Computed values

crystal & system & theory & remark & result \\
\hline
tBuNH2 adsorbed on α-cristobalite SiO2(101) with 4.9 single silanols per nm² & adsorbed without dissociation, 0.61/nm² & r²SCAN+rVV10 & this method missed its lab check & adsorption energy (negative if bound) -0.99 eV \\
F$_{2}$ on F-terminated wurtzite ZnO(10$\bar{1}$0), 11.9 F per nm² & adsorbed without dissociation, 0.75/nm² & rev-vdW-DF2//r²SCAN+rVV10 & not checked against measurements; the surface is metastable, as it has a lower form; at best metastable, as a reacted form is lower in r2SCAN+rVV10 & adsorption energy (negative if bound) -0.15 eV \\
SiClI$_{3}$ on Si-terminated CoSi$_{2}$(111) & - & RPBE//rev-vdW-DF2 & the same calculation in rev-vdW-DF2 missed its lab check & adsorption energy (negative if bound) 0.32 eV; formation energy (against HCl(g), SiH4(g), HI(g) and H2(g)) -2.08 eV \\
SiCl$_{3}$OH on the Ru/Si-terminated CsCl-type RuSi(110) surface & - & RPBE//rev-vdW-DF2 & the same calculation in rev-vdW-DF2 missed its lab check & adsorption energy (negative if bound) 0.46 eV; formation energy (against H2O(g), SiH4(g), HCl(g) and H2(g)) -2.37 eV \\
BCl$_{3}$ adsorbed on the clean InP(110) surface & adsorbed without dissociation, 0.68/nm² & RPBE-D3//r²SCAN+rVV10 & the same calculation in r2SCAN+rVV10 missed its lab check & adsorption energy (negative if bound) -1.22 eV \\
Pt(MeCp)Me3 adsorbed on bare β-Ga2O3(010) & coverage 0.73 per nm², intact & ωB97M-V//r²SCAN+rVV10 & not checked against measurements; partly dissociated, with a bond stretched by over 18%; the surface is metastable, as it has a lower form & adsorption energy (negative if bound) -1.57 eV \\
HfCl$_{4}$ on β-Si$_{3}$N$_{4}$(0001) with surface coverages of 6.0 OH/nm² and 6.0 NH/nm² & adsorbed without dissociation, 0.67/nm² & RPA@PBEsol//r²SCAN+rVV10 & not checked against measurements; the surface is metastable, as it has a lower form; a bond of the surface opens & adsorption energy (negative if bound) -1.27 eV \\
SiMe2Cl2 adsorbed on Ir(111), with a quarter layer of O in fcc hollows (2×2) & adsorbed without dissociation, 0.98/nm² & vdW-DF2 & not checked against measurements; at best metastable, as a reacted form is lower in r2SCAN+rVV10 & adsorption energy (negative if bound) -0.53 eV \\
Ti(OiPr)4 adsorbed on bare anatase TiO2(101) & coverage 0.52 per nm², intact & r²SCAN+rVV10 & not checked against measurements; at best metastable, as a reacted form is lower in r2SCAN+rVV10 & adsorption energy (negative if bound) -2.65 eV \\
SiMe3(NHSiMe3) adsorbed on fluorinated monoclinic HfO2(-111), with 18.3 F per nm² & adsorbed without dissociation, 0.76/nm² & rev-vdW-DF2//r²SCAN+rVV10 & not checked against measurements; the surface is metastable, as it has a lower form; a bond of the surface opens & adsorption energy (negative if bound) -0.56 eV \\
AlHCl$_{2}$ adsorbed on the Al/Co termination of CoAl(110) & - & RPBE//rev-vdW-DF2 & the same calculation in rev-vdW-DF2 missed its lab check & adsorption energy (negative if bound) -1.99 eV; formation energy (against Al(s), HCl(g) and H2(g)) -3.61 eV \\
SiMe3(OH) adsorbed on Si(100)-(2×1), with one Cl on each dimer atom & coverage 0.85 per nm², intact & HSE06-D3//r²SCAN+rVV10 & not checked against measurements & adsorption energy (negative if bound) -0.35 eV \\
Si(NMe2)4 adsorbed on hydroxylated α-Al2O3(0001), with 15.3 bridging OH per nm² & adsorbed without dissociation, 0.73/nm² & rev-vdW-DF2//r²SCAN+rVV10 & not checked against measurements & adsorption energy (negative if bound) -0.79 eV \\
WOCl$_{4}$(ads) on Si$_{0.5}$Ge$_{0.5}$(100)-(2×1)-H, with two H per dimer, one on each atom & adsorbed without dissociation, 0.82/nm² & RPBE-D3//r²SCAN+rVV10 & not checked against measurements; the gap nearly closes, so it's sensitive to the cell and method; one random arrangement of the alloy & adsorption energy (negative if bound) -0.74 eV \\
BCl$_{3}$ on an AlN(0001) slab with NH$_{2}$ on three out of four top Al atoms and NH$_{3}$ on the others & adsorbed without dissociation, 1.00/nm² & RPBE-D3//r²SCAN+rVV10 & not checked against measurements; the slab has an unscreened polarization field & adsorption energy (negative if bound) -0.83 eV \\
CoCp2 adsorbed on Ge(100)-(2×1), with one H on each dimer atom & adsorbed without dissociation, 0.78/nm² & RPBE-D3//r²SCAN+rVV10 & not checked against measurements; the gap nearly closes, so it's sensitive to the cell and method & adsorption energy (negative if bound) -0.53 eV \\
RhF$_{3}$ adsorbed on the Al/Rh termination of RhAl(110) & - & optB88-vdW//rev-vdW-DF2 & the same calculation in rev-vdW-DF2 missed its lab check; some starts fell apart, so it may be short-lived & adsorption energy (negative if bound) -5.09 eV; formation energy (against Rh(s), HF(g) and H2(g)) -0.53 eV \\
adsorbed CH$_{3}$NC(CH$_{3}$)NCH$_{2}$ on Ru(10$\bar{1}$5) & - & optB88-vdW//rev-vdW-DF2 & the same calculation in rev-vdW-DF2 missed its lab check & adsorption energy (negative if bound) -3.71 eV; formation energy (against CH4(g), NH3(g) and H2(g)) 2.32 eV \\
MoOI$_{2}$ adspecies on the Si termination of tetragonal MoSi$_{2}$(112) & - & r²SCAN+rVV10//rev-vdW-DF2 & the same calculation in rev-vdW-DF2 missed its lab check; some starts fell apart, so it may be short-lived & adsorption energy (negative if bound) -4.83 eV; formation energy (against Mo(s), HI(g), H2O(g) and H2(g)) -4.03 eV \\
CH$_{3}$I adsorbed on the N/Ti termination of TiN(100) & - & optB88-vdW//rev-vdW-DF2 & the same calculation in rev-vdW-DF2 missed its lab check & adsorption energy (negative if bound) -0.61 eV; formation energy (against CH4(g), HI(g) and H2(g)) 0.02 eV \\
SiH$_{3}$Cl on Si-terminated Mo$_{5}$Si$_{3}$(110) & - & rev-vdW-DF2 & this method missed its lab check & adsorption energy (negative if bound) -1.30 eV; formation energy (against SiH4(g), HCl(g) and H2(g)) -2.06 eV \\
CH$_{3}$C(O)CHCCH$_{2}$ adsorbed on Si-terminated IrSi(011) (axes b < a < c) & - & optB88-vdW//rev-vdW-DF2 & the same calculation in rev-vdW-DF2 missed its lab check & adsorption energy (negative if bound) -2.85 eV; formation energy (against CH4(g), H2O(g) and H2(g)) 4.29 eV \\
1,3-dimethylimidazol-2-ylidene adsorbed on bare Mo(110) & adsorbed without dissociation, 0.89/nm² & vdW-DF2 & the same calculation in r2SCAN+rVV10 missed its lab check & adsorption energy (negative if bound) -1.87 eV \\
CH3NCH2 adsorbed on Ni(111) & - & RPBE//rev-vdW-DF2 & the same calculation in rev-vdW-DF2 missed its lab check & adsorption energy (negative if bound) -0.26 eV; formation energy (against CH4(g), NH3(g) and H2(g)) 3.06 eV \\